r2SCAN, against HSE06's band edges run on Sr2GeO4 in Pna2_1, #33, Al substituting for Ge (Al_Ge) finished: defect's donor level, below the conduction-band bottom = 4.10 eV
r2SCAN, against HSE06's band edges run on Hf2La2O7 pyrochlore, interstitial Co (Co_i) finished: defect's donor level, below the conduction-band bottom = 1.57 eV, defect's acceptor level, above the valence-band top = 4.48 eV, defect's deepest level, from the nearer band edge = 2.80 eV
r2SCAN, against HSE06's band edges run on zinc-blende BeS in F-43m, #216, Tl substituting for Be (Tl_Be) finished: defect's donor level, below the conduction-band bottom = 1.04 eV, defect's acceptor level, above the valence-band top = 3.71 eV, defect's deepest level, from the nearer band edge = 1.04 eV
r2SCAN, against HSE06's band edges run on Li2TaNbO6 in R3, Tc on Ta's site finished: defect's donor level, below the conduction-band bottom = 2.50 eV, defect's acceptor level, above the valence-band top = 2.79 eV, defect's deepest level, from the nearer band edge = 2.50 eV, peak of the defect's emission = 1.72 eV, defect's classical barrier to capture = 0.83 eV